BaSe2S (P-42_1m, tetragonal), Rb_Ba, substitution level 1/8 / SCAN+rVV10 / calculated widest DOS gap near the Fermi level E_F: 1.389 eV / calculated energy gap between occupied and unoccupied states: 0.000 eV
Cu3Ni3Co4 (P3m1, trigonal), Al_Co (site 3 of 4), 8.33% Al-doped / r2SCAN / density of states within about 0.4 eV of the Fermi energy: 0.844 states/eV per atom / spin polarisation near the Fermi level: -63.29 % / total magnetization of the cell: 24.77 Bohr magnetons / largest on-site spin moment: 1.916 Bohr magnetons